First-principles data

## non-crystalline InGaZnO4, O atom (bonded to 2 In and 1 Zn; 2.97 Å from the defect) at an O vacancy holding one H (charge +1; as H on metal; the missing O was bonded to 2 In, 1 Ga and 1 Zn; nearest metals In at 2.0 Å, Zn at 2.1 Å, Ga at 2.2 Å, In at 2.8 Å and Zn at 3.2 Å)
HSE06 on r2SCAN geometries results
remark: such values missed their lab check; a learned potential made the glass
¹⁷O NMR quadrupolar coupling parameter C_Q: 5.78 MHz

## gas-phase dissociative ionization e⁻ + AuMe(N2) → AuMe⁺ + N2 + 2 e⁻
PBE0-D3(BJ)//ωB97X-D3(BJ) results
remark: not checked against measurements
thermochemical threshold at 0 K: 9.99 eV

## reaction in which H2PO4⁻ helps water split the Si–N bond of the silicon nitride model fragment Si(NHSiH3)3-NH2 in an aqueous medium, 3 further explicit waters, etchant at 1 mol/L, an alternative to the lowest path found, associative path
r2SCAN-D4/SMD//B3LYP-D4 results
remark: this method missed its lab check; ωB97M-V's Si-N barriers are far below those from measured etch rates
largest free energy barrier at 25 °C measured from the reactants or any preceding minimum: 63.1 kJ/mol

## dissociative electron capture by gaseous TeH(CF3) to form the TeH⁻ anion and neutral CF3
B2GP-PLYP-D3(BJ)//ωB97X-D3(BJ) results
remark: not checked against measurements
thermochemical threshold at 0 K: 0.14 eV

## diamond cubic Si [Fd-3m], interstitial Co, charge +1, spin 1, about Td symmetry, nucleus: Si with 4 Si at 2.35 to 2.36 Å, 4.52 Å from the atom with the most spin, mean of 12 alike
HSE results
remark: the isotropic part lacks core polarization
²⁹Si principal hyperfine coupling constant (smallest in magnitude): -3.07 MHz
median-magnitude eigenvalue of A(²⁹Si): -3.20 MHz
largest-magnitude principal value of the ²⁹Si hyperfine tensor: -4.62 MHz

## clean (111) surface of copper, surface Cu atom (bonded to 9 Cu, and to Si and I of the adsorbate; 0.1 Å above the adsorbate-free surface's top heavy atom; one of 2 alike) beside intact adsorbed SiH2I2, coverage 1.14 per nm²
PBEsol ΔSCF on r2SCAN+rVV10 geometries results
remark: its lab check passed, but had no case like this; partly dissociated, with a bond stretched by over 18%; at best metastable, as a reacted form is lower
Cu 2p3/2 binding energy (referenced to the Fermi level, calibrated to one measured line): 933.10 eV
Cu 2p3/2 CLS relative to the substrate component: 0.29 eV

## (001)-oriented monoclinic HfO2 on amorphous SiO2, Hf atom (bonded to 8 O at 2.02 to 2.52 Å; 2.3 Å from the defect's centre; 1.1 Å into the monoclinic HfO2 from the interface) at an O vacancy (charge +2; 1.8 Å into the monoclinic HfO2 from the interface) in a stack
HSE06 ΔSCF results
remark: atoms' shifts narrowly missed their lab check; one small model of the interface; atoms move off their sites; the frozen core made Hf's shifts 21% too large in test molecules
EB(Hf 4f, with defect) − EB(Hf 4f, same atom without defect): 1.34 eV

## calcium-doped R3m InGaZnO4 with a dopant concentration of 1.4×10²¹ cm⁻³ (11.1% of the zinc sites), crystal with Ga and Zn in separate layers, periodic array of neutral dopants, at the undoped r2SCAN lattice, site symmetry m
r²SCAN results
remark: not checked against measurements; the cell's shape limits the site symmetry
mean NN distance dNN of Ca: 2.189 Å
shortest bond length around Ca: 2.163 Å
largest distance from Ca to a nearest neighbor: 2.199 Å
Ca displacement from the substitutional site: 0.02 Å
average nearest-neighbor distance of the replaced atom in the undoped crystal: 1.987 Å

## In-Ga-O in the amorphous phase (In:Ga at. ratio 2:1), O atom (bonded to 4 In at 2.12 to 2.33 Å), defect-free, quenched sample 1
LAK on r2SCAN geometries results
remark: such values missed their lab check; a learned potential made the glass; the sign means little, as η is near 1
¹⁷O NMR quadrupolar coupling parameter C_Q: 1.44 MHz

## initially bare bixbyite In2O3(111), after adsorbing 10.1 HBr per nm², removal of one surface atom as InBr3(g), 1.78 nm² cell
RPBE//r2SCAN+rVV10 results
remark: not checked against measurements; a rebuilt layer, which a real surface needn't reach; an upper bound
removal energy of the most easily removed site found, with surface species providing any ligands: -0.06 eV

## decomposition of surface-bound SiH2OH to surface-bound SiH2 and OH on silicon-terminated Mo3Si(110)
harmonic transition-state theory on r2SCAN+rVV10//rev-vdW-DF2 results
remark: the same calculation in rev-vdW-DF2 missed its lab check on barriers
log10 of the rate constant of the forward reaction in s⁻¹ at 200 °C: 8.6
log10 of the rate constant of the forward reaction in s⁻¹ at 300 °C: 9.3
log10 of the rate constant of the forward reaction in s⁻¹ at 400 °C: 9.7
log10 of the backward rate constant in site⁻¹ s⁻¹ at 300 °C and unit coverages: 11.0

## Au_6 cluster supported on a WS2 monolayer, unreacted with the surface
r2SCAN+rVV10 results
remark: this method missed its lab check; the flat form isn't level
energy of the heaped or upright form less the flat-lying form: -0.16 eV

## Cu on the W site at the (114)[1-10] symmetric tilt grain boundary in C11b WSi2, one solute atom per 0.82 nm²
r²SCAN results
remark: not checked against measurements
change in ideal work of separation per segregant atom, Rice-Wang thermodynamic model, segregant at its most favourable site on either fracture surface (negative if embrittling): -1.17 eV
W_sep(segregated) − W_sep(clean), solute at the lowest-energy site on either fracture surface: -0.23 J m⁻²
FS segregation energy of the solute from a substitutional site in bulk WSi2, minimum-energy site on either fracture surface (negative = bound): -2.95 eV

## single Ti adatom on a free-standing pristine 1H-MoS2 monolayer
r2SCAN+rVV10 results
remark: this method missed its lab check
penetration transition-state energy vs. free atom: -0.17 eV
energy of the penetration transition state referenced to bulk Ti: 4.71 eV

## solid Al(C2H6Te)Br3 (C2H6Te has SMILES C[Te]C), molecular crystal, space group Pbcm, 4 formula units per primitive cell
r2SCAN-D4//rev-vdW-DF2 results
remark: the same calculation in rev-vdW-DF2 missed its lab check on differences between like compounds
static energy of sublimation ΔE_sub, phonons and molecular vibrations excluded: 97.2 kJ/mol
molar sublimation enthalpy Δ_subH_m(298 K): 92.1 kJ/mol
D4 dispersion correction to the static sublimation energy: 45.3 kJ/mol

## In-Ga-Zn oxide (amorphous, 1:3:6 metal atomic ratio), Zn atom (bonded to 4 O; 3.57 Å from the defect) at an O vacancy (charge 0; the missing O was bonded to 1 In, 2 Ga and 1 Zn; nearest metals Ga at 1.7 Å, Ga at 1.7 Å, Zn at 1.8 Å, In at 2.7 Å and Ga at 3.2 Å)
HSE06 on r2SCAN geometries results
remark: such values missed their lab check; a learned potential made the glass
⁶⁷Zn quadrupolar coupling constant C_Q: 42.7 MHz

## rutile TiO2 with 1 Zn_Ti and 1 V_O per 12-f.u. cell, lowest arrangement found, stress-free, space group Pm
DD-PBE0 on r2SCAN+rVV10 geometries results
remark: not checked against measurements
calculated band gap Eg: 3.35 eV

## polar orthorhombic HfO2 (space group 29) with a cation-site Sn fraction of 18.8%, stress-free, one quasi-random Hf26Sn6O64 cell
r2SCAN+rVV10 results
mean Bader net atomic charge on tin: 2.60 e
mean Bader net atomic charge on hafnium: 2.73 e
mean Bader net atomic charge on oxygen: -1.35 e

## In-Ga-O in the amorphous phase (In:Ga at. ratio 1:1), O atom (of those within 4 Å) whose 1s level changes most at an O vacancy (charge 0)
r²SCAN results
remark: such values missed their lab check; a learned potential made the glass; some sites may ionize in a larger cell; some sites aren't minima in HSE06; some sites include a lasting rearrangement of the glass
average magnitude of C_Q = e²qQ/h for ¹⁷O across 16 sites: 4.20 MHz
lowest absolute value of C_Q(¹⁷O) across 16 sites: 1.58 MHz
maximum magnitude of the ¹⁷O quadrupolar coupling constant C_Q over 16 sites: 5.87 MHz
1σ width of the distribution of oxygen-17 quadrupolar coupling (C_Q) magnitudes over 16 sites: 1.44 MHz

## clean (110) surface of molybdenum, C atom (in C12H11Mo; bonded to H and 2 C, and to Mo of the surface) of reacted Mo(C6H6)2 (split into C12H11Mo (on Mo) and H (on Mo)), coverage 0.89 per nm²
PBEsol ΔSCF on r2SCAN+rVV10 geometries results
remark: not checked against measurements; other products may be lower
core-level C 1s binding-energy shift (relative to C bonded to H, 2 C and Mo in gaseous Mo(C6H6)2, after adding the adsorbate-free surface's work function): -1.16 eV

## (100) slab in vacuum with 6 cation layers cleaved from bulk θ-Al2O3 (space group C2/m), indexed on a 11.8 × 2.9 × 5.6 Å cell, bare
one-shot HSE06 on r2SCAN+rVV10 orbitals and geometries results
remark: not checked against measurements; the k-mesh can miss a band edge
ionisation energy I (mean of top and bottom faces): 7.97 eV
average electron affinity (EA) of the top and bottom surfaces: 1.81 eV
calculated band gap Eg (counting any surface states): 6.16 eV

## second transition state in the aqueous cleavage of the Si-O bond of Si(OH)3-OB(OH)2 (a cluster model of borosilicate glass) by acid hydrolysis with H3O⁺, 3 further explicit waters, etchant at 1 mol/L, associative path; at this point: Si-O breaks and H transfer
B3LYP-D4/C-PCM results
d(Si–O) for the bond to the leaving group: 2.051 Å
abs(ν_imag): 567 cm-1

## In-Ga-Zn oxide (amorphous, 5:1:6 metal atomic ratio), In atom (bonded to 5 O at 2.08 to 2.29 Å) (the higher in coupling of 2 such), defect-free, quenched sample 1
HSE06 on r2SCAN geometries results
remark: such values missed their lab check, which had only other elements; a learned potential made the glass
¹¹⁵In quadrupolar coupling constant C_Q: 348 MHz

## the reaction CCHCHCCHCHCHCO* → CHCHCHCCHCHC* + CO* on Rh(211)
optB88-vdW//rev-vdW-DF2 results
remark: not checked against measurements
reaction energy with each species adsorbed separately: -1.11 eV